Simulation summary

Task: estimate the diffusion Monte Carlo on cohesion (with LDA's fixed nodes, against r²SCAN) result for tetragonal CaCl₂F₈ (space group P4/mcc, tetragonal).
Answer: DMC correction to E_coh -0.27 eV/atom

Q: What does r²SCAN+rVV10 give for NbIrSi (space group F-43m)?
A: The formation energy is -0.8 eV/atom.

Task: estimate the r²SCAN result for hexagonal CaAl₂P₂ (space group P6₃/mmc, hexagonal).
Answer: atomic volume 21 A^3/atom

Task: estimate the r²SCAN result for trigonal Cs₃Sb₃O₈ (space group P3̄m1, trigonal).
Answer: density ρ 5.12 g/cc, energy relative to the most stable decomposition products 183 meV/atom and cohesive energy per atom 3.82 eV/atom